Calculated properties

* gas-phase dissociative electron attachment e⁻ + InMe2(iPr-amd) → InMe2⁻ + iPr-amd, iPr-amd: N,N'-diisopropylacetamidinato: B2GP-PLYP-D3(BJ)//ωB97X-D3(BJ) (remark: not checked against measurements) thermochemical threshold energy at 0 K 2.70 eV
* perovskite-phase SrZrO3 with Sn occupying 4 of the Zr sites in 8 formula units, one quasi-random cell, stress-free, space group P-1, pseudocubic axes a ≤ b ≤ c: DFT (PBEsol) (remark: the same calculation in r2SCAN+rVV10 missed its lab check) soft-mode frequency along a 118 cm-1, soft-mode frequency along b 141 cm-1, soft-mode frequency along c 141 cm-1, soft-mode share of the ionic permittivity along a 0.13, soft-mode share of the ionic permittivity along b 0.12, soft-mode share of the ionic permittivity along c 0.11
* SiH3Cl adsorbed on Si-terminated PtSi(011) (axes b < a < c) precovered with 3.8 CH3 per nm², 1.58 nm² cell: rev-vdW-DF2 net Bader charge on the adsorbate -0.04 e, work function change on adsorption 0.02 eV, highest harmonic wavenumber of the adsorbate 2178 cm-1
* adsorbed CHCHCCHCHC on Rh(100): rev-vdW-DF2 (remark: this method missed its lab check) formation energy (against CH4(g) and H2(g)) 5.09 eV
* amorphous SiO2 surface carrying 4.1 × 10¹⁴ OH/cm², band of the bend of OH bonded to Si (mixed with the Si-O stretch of OH bonded to Si; motion of the slab's own bonds; the 3rd highest in wavenumber of 3 such; 2 modes per cell) at the reacting site before the step O-H* + SiMe3(NC4H8) → O-SiMe2(NC4H8)* + CH4, 1.5 nm² cell: rev-vdW-DF2 (remark: such values missed their lab check in r2SCAN+rVV10; one small patch, and a learned potential made the glass) harmonic wavenumber (intensity-weighted mean) 846 cm-1
* amorphous In-Ga-Zn oxide (In:Ga:Zn = 1:4:1), O atom (bonded to 3 Ga; 2.32 Å from the defect) at interstitial H (charge -1; as H on metal; nearest metals Ga at 1.6 Å, Ga at 1.8 Å, Zn at 2.8 Å, Ga at 3.1 Å and In at 3.2 Å): r2SCAN meta-GGA (remark: not checked against measurements; a learned potential made the glass; usually not the lowest form at this charge; without the cell's charged background, about 0.2 eV higher per unit of positive charge; with the core hole its sign may differ) initial-state O 1s binding-energy shift (relative to its element's mean in the defect-free film) 0.69 eV, initial-state O 1s binding-energy shift (relative to the same atom without the defect) -0.08 eV
* a Ga dangling bond (backed by two Sb and one O) near the interface of Al2O3 on Ga-terminated GaSb(001), 0.2 Å into the GaSb from interface 1, the upper cation-terminated (001) face of GaSb against Al2O3, total charge 0, reaction: Ga• + H2O → Ga-OH + H: HSE06 hybrid DFT (remark: one path at one site in one model; the released atom ends up bonded, not free; the reactants have a lower arrangement; not checked against measurements) energy of the initial state relative to the neutral dangling bond alone and H2O in the gas 0.32 eV
* amorphous indium-zinc oxide (2:1 In:Zn), O atom (neighbours In at 2.07 Å (which has 5 O), In at 2.13 Å (5 O), In at 2.15 Å (6 O)), defect-free, quenched sample 3: HSE06 ΔSCF on r2SCAN geometries (remark: not checked against measurements; a learned potential made the glass) core-level O 1s binding-energy shift (relative to its element's mean in the defect-free film) -0.25 eV
* β-Si3N4(0001) with 6.0 NH2 and 6.0 NH per nm², band of the N-C stretch of CH2 bonded to C and N (mixed with the C-C stretch of CH3 bonded to C; rock of CH3 bonded to C; the lower in wavenumber of 2 such; one mode per cell) at the reacting site after the step N-H* + Hf(NEtMe)4 → N-Hf(NEtMe)3* + HNEtMe, 1.5 nm² cell: r2SCAN+rVV10 (remark: not checked against measurements; the product may have lower forms) infrared intensity (per cell, field normal to the surface) 0.4 km/mol
* amorphous indium-gallium oxide (1:5 In:Ga), O atom (neighbours Ga at 1.85 Å (which has 4 O), Ga at 1.91 Å (5 O), Ga at 1.97 Å (4 O)), defect-free, quenched sample 2, 1 eV broadening, energy scale calibrated to ZnO's measured peak: LAK with a full core hole on r2SCAN geometries (remark: not checked against measurements; a learned potential made the glass) peak cross-section of the O K-edge absorption (the only peak) 1.37 Mb
* Si3H8 adsorbed on Si-terminated NbSi2(10-12) precovered with 5.2 I per nm², 1.53 nm² cell: rev-vdW-DF2 (remark: an adsorbed state may be short-lived) net Bader charge on the adsorbate -0.06 e, work function change on adsorption 0.01 eV, highest harmonic wavenumber of the adsorbate 2161 cm-1
* amorphous Ga-Zn oxide (Ga:Zn = 5:1), O atom (bonded to 3 Ga; 3.47 Å from the defect) at interstitial H (charge -1; as a hydroxyl; nearest metals Ga at 2.4 Å, Ga at 2.5 Å, Ga at 2.6 Å, Ga at 2.6 Å and Ga at 2.9 Å): HSE06 on r2SCAN geometries (remark: such values missed their lab check; a learned potential made the glass; metals trap two of the electrons; includes a lasting rearrangement of the glass) quadrupole coupling C_Q of ¹⁷O 5.89 MHz
* reaction Si2H6(a) + I(a) → SiH3SiH2(a) + HI(a) on Si-terminated (112) tetragonal MoSi2 precovered to 5.6 I per nm², 1.24 nm² cell: RPBE//rev-vdW-DF2 (remark: the surface itself rearranges; the layer rearranges into a higher form than its reference, and a lower one may exist; the search may have missed a lower arrangement of the layer) activation barrier from the separately adsorbed reactants 2.01 eV, reverse activation barrier from the separately adsorbed products 1.53 eV, energy of the transition state less that on the clean surface, both relative to the gas 2.39 eV
* rearranged form of amorphous Al2O3 with F, then modified (O replaced by 2 F: 0.9 per nm²), recoil ejection of AlF from the surface, kick along the outward normal to the group AlF as a whole with ligands that it shared with its neighbours, which has 3 Al-O, 1 Al-F and 1 F-Al bonds to the surface and whose Al lies 3.95 Å below the highest atom, 1.11 nm² cell at 0 K: r2SCAN meta-GGA (remark: a learned potential made the glass) mean length of its Al-O bonds to the surface (before the kick) 1.79 Å, length of its Al-F bond to the surface (before the kick) 1.81 Å, length of its F-Al bond to the surface (before the kick) 1.80 Å, Al-F bond length within the group (before the kick) 1.82 Å, total Bader charge of the group (before the kick) 1.63 e, Bader charge of the kicked Al (before the kick) 2.51 e
* hydroxylated rutile-phase SnO2(110) bearing 4.7 terminal and 4.7 bridging OH groups per nm², reaction O-H* + SnH4 → O-SnH3* + H2 (first ligand exchange), 1.29 nm² cell: transition-state theory on r2SCAN+rVV10 (remark: this method missed its lab check on barriers; sensitive to the slab's thickness) log10 of the rate constant of crossing the barrier in s⁻¹ (from the adsorbed state, 300 °C) 4.2, log10 of the rate constant of crossing the barrier in s⁻¹ (from the adsorbed state, 400 °C) 5.3
* galena (lead sulfide), Pt incorporated on the Pb sublattice (Pt_Pb), with the pure elements as reservoirs: rev-vdW-DF2 with HSE06 band edges (remark: not checked against measurements) formation energy with Fermi level in mid gap 1.93 eV, most stable charge with Fermi level in mid gap -2 e
* reaction Co(cyclo[C(CHCH3)CHCHCHCH])* → Co* + cyclo[C(CHCH3)CHCHCHCH]* on Co/Si-terminated CoSi2(110): harmonic transition-state theory on r2SCAN+rVV10//rev-vdW-DF2 (remark: the same calculation in rev-vdW-DF2 missed its lab check on barriers) log10 of the backward rate constant in s⁻¹ (300 °C, per site at unit coverages) 3.3
* AlN (P63mc), ordered alloy with Ga on 1 of 8 Al sites, wurtzite structure, neutral Al7GaN8 cell of symmetry P3m1: r2SCAN meta-GGA (remark: good to about 1 Å³) volume change per Ga atom (from the pure host) 2.1 Å³
* bare MgO(100), ordered monolayer of the thiol C12H26S (R-SH → RS* + H*, R = dodecyl, H* on a surface anion), 3.25 molecules per nm², 2 per cell: BEEF-vdW on rev-vdW-DF2 geometries (remark: not checked against measurements; protons moved, so the layer isn't quite the equation's product) reaction energy per molecule (from the uncoated surface and the gas, negative if favourable) -1.05 eV
* Si on Ga's site with added H near the interface of Al2O3 on GaN(0001), 3.5 Å into the GaN from interface 1, the Ga face, (0001), of GaN against Al2O3: r2SCAN meta-GGA (remark: one site in one model; the passivant doesn't stay bonded at the defect; its depth differs with its charge; not checked against measurements) passivation reaction energy (negative if exothermic) exchanging atoms with H2 molecules (Fermi level at mid-gap of GaN) 0.82 eV
* gaseous CoCl2(SMe2), name: dichloro(dimethyl sulfide)cobalt: G0W0@ωB97X-D3(BJ)//ωB97X-D3(BJ) (remark: not checked against measurements) binding energy of occupied level 19 (counted from the highest, with levels of like energy grouped) 14.1 eV, binding energy of occupied level 20 (counted from the highest, with levels of like energy grouped) 14.2 eV, binding energy of occupied level 21 (counted from the highest, with levels of like energy grouped) 14.9 eV, binding energy of occupied level 22 (counted from the highest, with levels of like energy grouped) 15.2 eV, binding energy of occupied level 23 (counted from the highest, with levels of like energy grouped) 15.6 eV, binding energy of occupied level 24 (counted from the highest, with levels of like energy grouped) 15.9 eV
* a single W adatom at an A step (with a square microfacet) of Mg(0001): r2SCAN+rVV10 (remark: this method missed its lab check on metal adatoms; one such structure, met by chance) adsorption energy from the free atom, once it has entered or rearranged the surface -5.333 eV
* 4H-silicon carbide (P6_3mc), vanadium incorporated on the Si sublattice paired with a Si-on-C antisite defect, 4H polytype, charge 0, Cs but nearly C3v symmetry: RPBE at r2SCAN's lattice mean distance from Si to 3 Si neighbours (for the defect's Si) 2.191 Å
* initially bare TiN(100), then modified (N replaced by 3 F: 5.6 per nm²), recoil ejection of TiF from the surface, kick along the outward normal to the group TiF as a whole, which has 1 Ti-N and 3 Ti-F bonds to the surface and whose Ti lies 0.74 Å below the highest atom, 0.71 nm² cell at 0 K: RPBE on r2SCAN geometries (remark: not checked against measurements) frozen-atom removal energy (to take neutral TiF far away with every atom frozen) 7.49 eV